DFT results

rhombohedral Mo3K2CsF12 (space group R-3m)
functional: r2SCAN+U shifted to the HSE06 gap
RI at 589 nm (polarization ⊥ c): 1.51
c-axis refractive index at 589 nm: 1.55

monoclinic Bi2NaRbO4 (space group C2)
functional: r2SCAN shifted to the HSE06 gap
n (E ∥ b, λ = 589 nm): 1.96
index of refraction at 589 nm approximately perpendicular to the bc-plane: 2.02
refractive index (589 nm, 6° from c): 2.14

CuCo2O4 (space group I41/amd)
functional: r2SCAN+U shifted to the HSE06 gap
RI at 589 nm (polarization ⊥ c): 2.65
c-axis refractive index at 589 nm: 2.60

C17H17ClN2O2 (space group Pc)
functional: r2SCAN+rVV10 shifted to the HSE06 gap
n (E ∥ b, λ = 589 nm): 1.59
refractive index n for 589 nm light polarised normal to (001): 1.87
n (E ∥ a, λ = 589 nm): 2.52

orthorhombic Tb2TeS2 (space group Immm)
functional: r2SCAN+rVV10 shifted to the HSE06 gap
n (E ∥ a, λ = 589 nm): 2.95
n (E ∥ b, λ = 589 nm): 2.53
c-axis refractive index at 589 nm: 2.76

monoclinic Pd2AgF5 (space group C2/m)
functional: r2SCAN shifted to the HSE06 gap
refractive index (589 nm, 26° from c): 1.93
n (E ∥ b, λ = 589 nm): 1.96
index of refraction at 50° to the a-axis for a wavelength of 589 nm: 2.03

K2PbCuF8 (space group P-1)
functional: r2SCAN shifted to the HSE06 gap
index of refraction at 39° to the a-axis for a wavelength of 589 nm: 1.43
refractive index (589 nm, 52° from c): 1.50
refractive index (589 nm, 46° from c): 1.51

orthorhombic GaHo3S6 (space group Cmc2_1)
functional: r2SCAN shifted to the HSE06 gap
n (E ∥ a, λ = 589 nm): 2.57
n (E ∥ b, λ = 589 nm): 2.51
c-axis refractive index at 589 nm: 2.57

Ba2CuScO4 (space group P4/mmm)
functional: r2SCAN shifted to the HSE06 gap
RI at 589 nm (polarization ⊥ c): 2.09
c-axis refractive index at 589 nm: 2.11

triclinic P2TeO7 (space group P-1)
functional: r2SCAN shifted to the HSE06 gap
refractive index (589 nm, 30° from c): 1.71
index of refraction at 13° to the a-axis for a wavelength of 589 nm: 1.81
refractive index at 589 nm in a direction 41° from the b axis: 1.85

BiGa2AlS6 (space group C2/c)
functional: r2SCAN shifted to the HSE06 gap
index of refraction at 589 nm approximately perpendicular to the bc-plane: 2.70
n (E ∥ b, λ = 589 nm): 2.73
refractive index (589 nm, 7° from c): 2.94

monoclinic LiK2BO3 (space group C2)
functional: r2SCAN shifted to the HSE06 gap
index of refraction at 41° to the a-axis for a wavelength of 589 nm: 1.57
n (E ∥ b, λ = 589 nm): 1.59
refractive index (589 nm, 28° from c): 1.60

monoclinic BiYSe3 (space group P2_1/m)
functional: r2SCAN shifted to the HSE06 gap+SOC
n (E ∥ b, λ = 589 nm): 3.47
index of refraction at 39° to the a-axis for a wavelength of 589 nm: 3.43
refractive index (589 nm, 50° from c): 3.80

tetragonal ZnCaCl4 (space group I4_1/a)
functional: r2SCAN shifted to the HSE06 gap
RI at 589 nm (polarization ⊥ c): 1.82
c-axis refractive index at 589 nm: 1.79

orthorhombic C7H10N2O (space group Pca2_1)
functional: r2SCAN+rVV10 shifted to the HSE06 gap
n (E ∥ a, λ = 589 nm): 1.73
n (E ∥ b, λ = 589 nm): 1.95
c-axis refractive index at 589 nm: 1.69

rhombohedral Nb4Ag2O11 (space group R-3c)
functional: r2SCAN shifted to the HSE06 gap
RI at 589 nm (polarization ⊥ c): 2.45
c-axis refractive index at 589 nm: 2.61

NaGdTiO4 (space group Pbcm)
functional: r2SCAN shifted to the HSE06 gap
n (E ∥ a, λ = 589 nm): 2.08
n (E ∥ b, λ = 589 nm): 2.04
c-axis refractive index at 589 nm: 2.01

orthorhombic CeBaO3 (space group Imma)
functional: r2SCAN shifted to the HSE06 gap
n (E ∥ a, λ = 589 nm): 2.10
n (E ∥ b, λ = 589 nm): 2.12
c-axis refractive index at 589 nm: 2.13

Rb2LiGaSb2 (space group Ibam)
functional: r2SCAN+rVV10 shifted to the HSE06 gap
n (E ∥ a, λ = 589 nm): 3.48
n (E ∥ b, λ = 589 nm): 3.09
c-axis refractive index at 589 nm: 3.73

SnH2F2 (space group P21)
functional: r2SCAN+rVV10 shifted to the HSE06 gap
refractive index (589 nm, 11° from c): 1.70
n (E ∥ b, λ = 589 nm): 1.74
index of refraction at 24° to the a-axis for a wavelength of 589 nm: 1.77

triclinic Cu2Fe5P6O24 (space group P-1)
functional: r2SCAN+U shifted to the HSE06 gap
refractive index (589 nm, 40° from c): 1.79
principal refractive index at 589 nm approximately along b*: 1.95
index of refraction at 22° to the a-axis for a wavelength of 589 nm: 2.01

triclinic C12H12Na2O14Rb2 (space group P-1)
functional: r2SCAN+rVV10 shifted to the HSE06 gap
index of refraction at 22° to the a-axis for a wavelength of 589 nm: 1.53
refractive index at 589 nm in a direction 39° from the b axis: 1.58
refractive index (589 nm, 39° from c): 1.61

orthorhombic NiVO9P2 (space group Pnma)
functional: r2SCAN+U shifted to the HSE06 gap
n (E ∥ a, λ = 589 nm): 2.57
n (E ∥ b, λ = 589 nm): 2.19
c-axis refractive index at 589 nm: 2.02

BaBeSiO4 (space group Cm)
functional: r2SCAN shifted to the HSE06 gap
refractive index (589 nm, 9° from c): 1.66
n (E ∥ b, λ = 589 nm): 1.68
index of refraction at 589 nm approximately perpendicular to the bc-plane: 1.68

monoclinic Sn5CaTe6 (space group C2/m)
functional: r2SCAN+rVV10 shifted to the HSE06 gap
index of refraction at 31° to the a-axis for a wavelength of 589 nm: 3.96
refractive index (589 nm, 51° from c): 5.01
n (E ∥ b, λ = 589 nm): 5.35

rhombohedral NpNd3Tl3S8 (space group R-3m)
functional: r2SCAN+rVV10 shifted to the HSE06 gap
RI at 589 nm (polarization ⊥ c): 2.65
c-axis refractive index at 589 nm: 2.59

orthorhombic NpSrO3 (space group Imma)
functional: r2SCAN shifted to the HSE06 gap
n (E ∥ a, λ = 589 nm): 2.02
n (E ∥ b, λ = 589 nm): 2.01
c-axis refractive index at 589 nm: 2.05

tetragonal Zn2HgMgSe4 (space group I-42m)
functional: r2SCAN+rVV10 shifted to the HSE06 gap
RI at 589 nm (polarization ⊥ c): 2.82
c-axis refractive index at 589 nm: 2.84

monoclinic Al4Na3KSe6 (space group C2/m)
functional: r2SCAN+rVV10 shifted to the HSE06 gap
refractive index n for 589 nm light polarised normal to (001): 2.39
n (E ∥ a, λ = 589 nm): 2.43
n (E ∥ b, λ = 589 nm): 2.43

monoclinic CaMnTiP3O12 (space group Cc)
functional: r2SCAN+U shifted to the HSE06 gap
index of refraction for 589 nm light polarized perpendicular to the bc-plane: 1.83
n (E ∥ b, λ = 589 nm): 1.84
c-axis refractive index at 589 nm: 1.90

trigonal ScAgP2Se6 (space group P-31c)
functional: r2SCAN+rVV10 shifted to the HSE06 gap
RI at 589 nm (polarization ⊥ c): 3.23
c-axis refractive index at 589 nm: 2.74

monoclinic Y2CeCs3Te6 (space group C2/m)
functional: r2SCAN+rVV10 shifted to the HSE06 gap
refractive index n for 589 nm light polarised normal to (001): 2.29
n (E ∥ b, λ = 589 nm): 2.40
n (E ∥ a, λ = 589 nm): 2.40